r2SCAN with half a core hole predicts that an O atom (neighbours Ga at 1.87 Å (which has 4 O), Ga at 1.91 Å (3 O), In at 2.12 Å (5 O); 3.0 Å from the defect) at an O vacancy (charge 0; the missing O was bonded to 1 In, 1 Ga and 1 Zn; nearest metals Ga at 1.5 Å, Zn at 1.7 Å, In at 2.1 Å, Ga at 2.8 Å and Ga at 3.3 Å) in amorphous InGaZnO4 of low density (5.53 g/cm³) (1 eV broadening, energy scale calibrated to ZnO's measured peak) (remark: such values missed their lab check; a learned potential made the glass) has an onset energy of the oxygen K-edge NEXAFS spectrum at the 0.25 Mb level of 532.33 eV, a spectral centroid E_c of the oxygen K-edge absorption in the range 528 to 548 eV of 538.63 eV, an energy position of peak 1 of 3 in the O K-edge X-ray absorption near-edge structure of 536.5 eV, an O K-edge absorption peak energy (2nd of 3 peaks) of 541.1 eV and an O K-edge XAS peak energy E_peak (3rd of 3) of 545.6 eV.